Computed values

When monoclinic LiTi2PbO6 [#15] is calculated with MACE-MPA-0 (machine-learned potential), the heat of formation is -2.52 eV per atom. We ran DFT (r2SCAN) on Ca2CdO2I2 [C2/m] and found that its heat of formation is -2.15 eV per atom. When RuZrNbN2 [R3m] is calculated with DFT-PBEsol, the heat of formation is -0.92 eV per atom. We ran optB88-vdW on tetragonal La3Mn2N3P2 [#139] (remark: doubtful: it includes the strain energy of another functional's geometry) and found that its heat of formation is -1.31 eV per atom. We ran MS0 on cubic Ba2MnMoO6 [#225] (remark: doubtful: it includes the strain energy of another functional's geometry) and found that its heat of formation is -2.52 eV per atom. When LiAgNaTaTe4 [P222] is calculated with DFT (r2SCAN), the heat of formation is -0.62 eV per atom. When SrMgSb [I4/mmm] is calculated with mBEEF (remark: doubtful: it includes the strain energy of another functional's geometry), the heat of formation is -0.78 eV per atom. When monoclinic Ba3MoSe6 [#12] is calculated with DFT-PBEsol, the heat of formation is -1.17 eV per atom. When orthorhombic Hf5In3 [#65] is calculated with r2SCAN-L (remark: doubtful: it includes the strain energy of another functional's geometry), the heat of formation is -0.11 eV per atom. When monoclinic RhCuF6 [#8] is calculated with hybrid DFT (HSE06) (remark: doubtful: it includes the strain energy of another functional's geometry), the heat of formation is -1.58 eV per atom. When tetragonal CoNi2Zn [#123] is calculated with MS2, the heat of formation is -0.10 eV per atom. We ran optPBE-vdW on trigonal In3Al2BP6 [#156] and found that its heat of formation is -0.22 eV per atom.